First-principles data

HNiTe2 (space group Pmn21) by r²SCAN+rVV10 -> density of states within about 0.2 eV of the Fermi energy 0.293 states/eV per atom
RhCo₂ (space group Fd-3m, no. 227) by hybrid DFT (HSE06) (remark: doubtful: it includes the strain energy of another functional's geometry) -> E_form -0.22 eV atom⁻¹
Ba₃SeO₆ (space group R-3, no. 148) by r²SCAN+rVV10 -> me* 0.60 m_e
InGaSb₂ (space group P3m1, no. 156) by mBJ (remark: doubtful: the gap is so narrow that the bands may be crossed or inverted) -> calculated minimum direct band gap 0.053 eV; vs experiment: Ga0.5In0.5Sb (alloy, F-43m): band gap = 0.43 eV
Li₂CuIn (space group F-43m, no. 216) by DFT-PBEsol -> V/N 15.2 A^3/atom
HgIn2O4 (space group Fd-3m) by DFT-PBEsol -> calculated electronic band gap 0.18 eV
Cu₄Zn₂SnGeSe₈ (space group C2, no. 5), at 1 GPa by PET-OMAD-S (machine-learned potential) -> V/N 21.7 A^3/atom
ScPdGa (space group P6₃/mmc, no. 194) by hybrid DFT (HSE06) -> calculated electronic band gap 0.00 eV
Li2Al2SeTe3 (space group C2) by SevenNet-0 (machine-learned potential) -> G_VRH 11.64 GPa, Hill Young's modulus EH 30.56 GPa, νH 0.313, polycrystalline longitudinal sound velocity 3.353 km/s, transverse wave speed cT in a polycrystalline solid 1.748 km/s, elastic Debye temperature θD 189.8 K
V3WC4 (space group P4/mmm) by DFT-PBEsol (remark: doubtful) -> elastic Debye temperature θD 804.6 K
LiLa2NbO6 (space group P21/c) by mBEEF (remark: doubtful: it includes the strain energy of another functional's geometry) -> E_form -3.36 eV atom⁻¹
ZrRuCoGa (space group F-43m) by PET-OMat-S (machine-learned potential) -> lowest q = 0 optical phonon frequency ν_opt (minus sign if imaginary) 181.3 cm⁻¹
fluorite-type AuAl₂ by DFT (LDA) -> density of states within about 0.2 eV of the Fermi energy 0.302 states/eV per atom, mean Fermi velocity ⟨vF⟩ 10.92 10⁵ m/s
zircon (ZrSiO₄), +2% biaxial strain in the (110) plane by hybrid DFT (HSE06) -> strain component in the direction normal to (110) -2.363 %
TiTaCr₂C₄ (space group R-3m, no. 166), on the lattice of ZrTaCr2C4 by HLE17 -> density of states within about 0.2 eV of the Fermi energy 0.305 states/eV per atom, spin polarisation of the electronic states near the Fermi level 53.06 %, maximum site-projected spin moment 2.800 μ_B
ZrNiSi3 (space group P2/m) by DFT-PBEsol -> V/N 14.8 A^3/atom
Co₄NiAg₃ (space group R-3m, no. 166), on the lattice of Co4NiCu3 by DFT (r2SCAN) -> average nearest-neighbor distance 2.493 Å, average distance from the Ag site to its 12 nearest neighbors 2.499 Å
Heusler Ni₂CuSn, -3% biaxial strain in the (111) plane, other dimensions held by r²SCAN+SOC -> density of states within about 0.2 eV of the Fermi energy 0.481 states/eV per atom, mean Fermi velocity ⟨vF⟩ 6.784 10⁵ m/s, strain energy Es 31.93 meV/atom, mean in-plane stress σ∥ (positive = tensile) -14.34 GPa
Ta₃N₅ (space group Cmcm, no. 63), -0.5% biaxial strain in the (100) plane by DFT (r2SCAN) -> directionally averaged hole effective mass (harmonic mean) 0.559 m_e, strain energy Es 0.842 meV/atom, mean in-plane stress σ∥ (positive = tensile) -1.914 GPa
WMoO₆ (space group R3m, no. 160), -1.5% biaxial strain in the (0001) plane, other dimensions held by mTASK -> calculated minimum direct band gap 2.856 eV
SrPb₃Po₄ (space group Pm-3m, no. 221) by DFT (r2SCAN) -> νH 0.250, polycrystalline longitudinal sound velocity 2.808 km/s, transverse wave speed cT in a polycrystalline solid 1.621 km/s, elastic Debye temperature θD 159.5 K
YRhP (space group I4₁md, no. 109) by vdW-DF3-opt2 -> V/N 18.3 A^3/atom
BaSrFe2O6 (space group P4/mmm), spins 120° spiral by WC -> maximum site-projected spin moment 2.728 μ_B
SrSO3 (space group P21/m) by SevenNet-0 (machine-learned potential) -> V/N 14.6 A^3/atom